Compound	Case	Functional	Remark	Result
SiH(CH₃)₃* → Si(CH₃)₃* + H* on Cp-precovered Mo(110) (2.3 Cp/nm²)	slab cell with a surface area of 1.75 nm²	rev-vdW-DF2	this method missed its lab check on clean surfaces' barriers; any barrier to entering the layer is left out	apparent activation energy relative to the gas-phase reactant -0.61 eV
adsorbed SiH₃N(CH₃)₂ splitting into adsorbed N(CH₃)₂ and adsorbed SiH₃ on the Si-terminated (111) facet of CoSi₂, precovered with 3.6 CO nm⁻²	slab cell with a surface area of 1.12 nm²	r2SCAN+rVV10//rev-vdW-DF2	the same calculation in rev-vdW-DF2 missed its lab check on clean surfaces' barriers; a lower path may have been missed; any barrier to entering the layer is left out	apparent activation energy relative to the gas-phase reactant -0.40 eV
the reaction Rh(MeCp)(chd)* → Rh(cyclo[CH2CHCHCHCHCH])(MeCp)* + H* on Rh(211) precovered with 7.3 CO per nm²	1.78 nm² cell, chd: 1,3-cyclohexadiene	RPBE//rev-vdW-DF2	the barrier may be too low, as DFT didn't follow the whole path	apparent activation energy relative to the gas-phase reactant 1.95 eV
HCHO(a) → HCO(a) + H(a) on the Ru(0001) surface with a preadsorbed chlorine density of 5.9 atoms/nm²	slab cell with a surface area of 1.02 nm²	rev-vdW-DF2	this method missed its lab check on clean surfaces' barriers; any barrier to entering the layer is left out	apparent activation energy relative to the gas-phase reactant -0.72 eV
Si₂H₆* → SiH₃SiH₂* + H* on the Ni-terminated (100) surface of δ-Ni₂Si (b < a < c setting) with 5.7 CO/nm² preadsorbed	slab cell with a surface area of 1.05 nm²	optB88-vdW//rev-vdW-DF2	the same calculation in rev-vdW-DF2 missed its lab check on clean surfaces' barriers	apparent activation energy relative to the gas-phase reactant -1.25 eV; ΔETS relative to the clean surface (gas-phase reference for both) 1.42 eV
the reaction Ni(tmeda)Cl2* → NiCl2* + tmeda* on Al/Ni-terminated NiAl(110) precovered with 11.0 H per nm²	1.64 nm² cell, tmeda: tetramethylethylenediamine	RPBE//rev-vdW-DF2	any barrier to entering the layer is left out; only an estimate, as no saddle converged; may be bound too weakly, as this method favours another spin	apparent activation energy relative to the gas-phase reactant 0.45 eV
the reaction TiF4* → TiF3* + F* on Al-terminated Al3Ti(110) precovered with 5.7 C2H5 per nm²	1.4 nm² cell	optB88-vdW//rev-vdW-DF2	the same calculation in rev-vdW-DF2 missed its lab check on clean surfaces' barriers; the barrier may be too high, as the path starts above the reactants' lowest state; the saddle has no imaginary mode on a rigid slab; the layer rearranges into a higher form than its reference, and a lower one may exist; any barrier to entering the layer is left out	apparent activation energy relative to the gas-phase reactant -0.05 eV
reaction Al(CH3CH(CH2)CH3)3* → Al(CH3CH(CH2)CH3)2* + CH3CH(CH2)CH3* on Al-terminated RuAl(100) precovered with 1.9 tmm per nm²	1.61 nm² cell, tmm: trimethylenemethane	rev-vdW-DF2	this method missed its lab check on clean surfaces' barriers; any barrier to entering the layer is left out	apparent activation energy relative to the gas-phase reactant -0.13 eV
bond-breaking step Ir(CH₂CHCH₂)₃* → Ir(CH₂CHCH₂)₂(CH₂CCH₂)* + hydrogen adatom on iridium (111) with a preadsorbed CH₃C density of 5.0 nm⁻²	slab cell with a surface area of 1.61 nm²	RPBE//rev-vdW-DF2	the barrier may be too low, as DFT didn't follow the whole path; any barrier to entering the layer is left out	apparent activation energy relative to the gas-phase reactant 2.07 eV
the reaction HCl* → Cl* + H* on Si-terminated tetragonal WSi2(112) precovered with 8.0 Cl per nm²	1.24 nm² cell	r2SCAN+rVV10//rev-vdW-DF2	the same calculation in rev-vdW-DF2 missed its lab check on clean surfaces' barriers; the layer has a lower arrangement that the search missed; the surface itself rearranges; counts from the reactant's rearranged layer; may include a further rebuilding of the surface	apparent activation energy relative to the gas-phase reactant 0.36 eV; ΔETS relative to the clean surface (gas-phase reference for both) 0.43 eV
the reaction SiH2Cl2* → SiH2Cl* + Cl* on Ni/Si-terminated NiSi(111) precovered with 1.7 CH2CHCH2 per nm²	1.16 nm² cell	rev-vdW-DF2	this method missed its lab check on clean surfaces' barriers; any barrier to entering the layer is left out; the saddle is mainly another motion than the bond's breaking	apparent activation energy relative to the gas-phase reactant -0.36 eV
reaction ScCp2Cl* → Sc(cyclo[CCHCHCHCH])CpCl* + H* on Al/Sc-terminated Al3Sc(111) precovered with 6.9 Cl per nm²	slab cell with a surface area of 2.03 nm²	RPBE//rev-vdW-DF2	any barrier to entering the layer is left out	apparent activation energy relative to the gas-phase reactant 2.51 eV
Al(CH₃)₃* dissociation to Al(CH₃)₂* and CH₃* on the Al-terminated Al₃Ta(110) surface at a precoverage of 5.7 I nm⁻²	slab cell with a surface area of 1.4 nm²	rev-vdW-DF2	this method missed its lab check on clean surfaces' barriers; any barrier to entering the layer is left out; only an estimate, as no saddle converged	apparent activation energy relative to the gas-phase reactant -0.27 eV
conversion of cyclo[CH₂CH₂CH₂CH₂CH₂CH₂]* to cyclo[CH₂CH₂CH₂CH₂CH₂CH]* plus H* on the (021)-oriented, Si-terminated C49-TiSi₂ slab (axes a < c < b)	-	RPBE//rev-vdW-DF2	-	apparent activation energy relative to the gas-phase reactant 2.02 eV
the reaction SiH3N(CH3)2* → N(CH3)2* + SiH3* on Si-terminated MnP-type RhSi(011) (axes b < a < c) precovered with 3.8 PF3 per nm²	1.58 nm² cell	RPBE//rev-vdW-DF2	the barrier may be far too high, as the path may not begin at the reactant's lowest pose; only an estimate, as no saddle converged	apparent activation energy relative to the gas-phase reactant 1.37 eV; ΔETS relative to the clean surface (gas-phase reference for both) 1.26 eV
MoCl₄* dissociation into MoCl₃* and Cl* on the Si-terminated (112) surface of tetragonal MoSi₂ with 5.6 preadsorbed I atoms per nm²	slab cell with a surface area of 1.24 nm²	RPBE//rev-vdW-DF2	the barrier may be too high, as the path starts above the reactants' lowest state; the saddle has no imaginary mode on a rigid slab; the surface itself rearranges; the layer rearranges into a higher form than its reference, and a lower one may exist; the search may have missed a lower arrangement of the layer	apparent activation energy relative to the gas-phase reactant 3.11 eV; ΔETS relative to the clean surface (gas-phase reference for both) 4.32 eV